First-principles data

formula	symmetry	case	functional	result
hexagonal YIr₂Al₃ intermetallic	P6/mmm	-	DFT-LDA	average volume per atom 16 Å³/atom
cubic VRh₃ intermetallic	Pm-3m	uniaxial strain ∥ [001]: +2.4%, transverse dimensions constant	MS1	N(E) within ~0.2 eV of EF 0.503 states/eV per atom; average vF 5.106 10⁵ m/s; total energy per atom referenced to zero strain 10.94 meV atom⁻¹; applied uniaxial stress (σ > 0 for tension) 10.69 GPa